MgSn$_{2}$S$_{3}$ (space group P$\bar{3}$m1, No. 164) by SCAN (remark: doubtful: it includes the strain energy of another functional's geometry) -> formation enthalpy -0.76 eV/atom
ZnLaPt (space group P4/nmm, No. 129) by r²SCAN -> formation enthalpy -0.91 eV/atom
V$_{6}$AlGe (space group Amm2, No. 38) by HSE (remark: doubtful: it includes the strain energy of another functional's geometry) -> formation enthalpy -0.33 eV/atom
Rb$_{2}$PdH$_{6}$ (space group Fm$\bar{3}$m, No. 225) by DFT-LDA -> formation enthalpy -0.38 eV/atom
Hf$_{3}$NbCN$_{3}$ (space group Pmmm, No. 47) by MS0 -> formation enthalpy -1.41 eV/atom
TiV2Si2 (space group P4/mbm) by PET-MAD-S 1.6 (machine-learned potential) -> formation enthalpy -0.63 eV/atom
CsInSe$_{2}$ (space group C2/c, No. 15) by HSE (remark: doubtful: it relaxed to a cell whose proportions differ from the given one's by over 8%) -> formation enthalpy -1.06 eV/atom
InAu$_{2}$AsTe$_{4}$ (space group P1, No. 1) by r²SCAN -> formation enthalpy -0.09 eV/atom
La$_{2}$Ru$_{3}$Pt (space group R$\bar{3}$m, No. 166) by BLYP (remark: doubtful: it includes the strain energy of another functional's geometry) -> formation enthalpy -0.39 eV/atom
YGa4BN6 (space group P3m1) by DFT-LDA (remark: doubtful: it includes the strain energy of another functional's geometry) -> formation enthalpy -0.77 eV/atom
In5GaP4As2 (space group P1) by HSE -> formation enthalpy -0.36 eV/atom
IrCu$_{2}$Al (space group F$\bar{4}$3m, No. 216) by LAK -> formation enthalpy -0.37 eV/atom
BSi2P (space group I-42d) by WC -> formation enthalpy -0.18 eV/atom
Ta$_{2}$Nb$_{4}$C$_{3}$ (space group P3m1, No. 156) by vdW-DF3-opt1 (remark: doubtful: it includes the strain energy of another functional's geometry) -> formation enthalpy -0.59 eV/atom
CaFe$_{2}$As$_{2}$ (space group P$\bar{3}$m1, No. 164) by r²SCAN (remark: not the ground state) -> formation enthalpy -0.53 eV/atom
Zr$_{2}$NbIr$_{2}$ (space group Immm, No. 71) by GGA-PBEsol -> formation enthalpy -0.57 eV/atom
ZrIrPtNi (space group Pmmm, No. 47) by r²SCAN -> formation enthalpy -0.80 eV/atom
HfCrN (space group P4/nmm, No. 129) by SCAN -> formation enthalpy -1.28 eV/atom
Ag2Hf2NbPO10 (space group C2) by TM -> formation enthalpy -2.41 eV/atom
SrMgHfPt2 (space group I-4m2) by r²SCAN -> formation enthalpy -0.89 eV/atom
BiSb$_{3}$Se$_{6}$ (space group Pm, No. 6) by PET-OMat-S+D3(BJ) (machine-learned potential) -> formation enthalpy -0.31 eV/atom
TaTiMo$_{2}$ (space group Cmmm, No. 65) by HSE -> formation enthalpy -0.05 eV/atom
TiSnO4 (space group I-4m2) by DFT-LDA -> formation enthalpy -2.64 eV/atom
Ru$_{2}$Pt$_{3}$Ag (space group P4/mmm, No. 123) by DFT-LDA -> formation enthalpy 0.05 eV/atom
BaYNi$_{2}$Si$_{2}$ (space group P4mm, No. 99) by r²SCAN (remark: doubtful: it relaxed to a cell whose proportions differ from the given one's by over 8%) -> formation enthalpy -0.58 eV/atom
CsYTe2 (space group R3m) by PET-OMat-S+D3(BJ) (machine-learned potential) -> formation enthalpy -1.41 eV/atom
NbRuCuAl (space group F$\bar{4}$3m, No. 216) by GGA-PBEsol -> formation enthalpy -0.29 eV/atom
B2 CoGa (space group Pm-3m) by RPA@PBEsol (remark: doubtful: it includes the strain energy of another functional's geometry) -> formation enthalpy -0.24 eV/atom [observed: formation enthalpy -71 kJ/mol (B2)]
K$_{2}$BeGeTe$_{4}$ (space group I$\bar{4}$, No. 82) by rSCAN -> formation enthalpy -0.66 eV/atom
ThCdNAs (space group R-3m) by HSE -> formation enthalpy -1.15 eV/atom
CaY$_{2}$F$_{8}$ (space group C2/m, No. 12) by SevenNet-0 (machine-learned potential) -> formation enthalpy -3.99 eV/atom
In3Al2As3P2 (space group Cm) by GGA-PBEsol -> formation enthalpy -0.31 eV/atom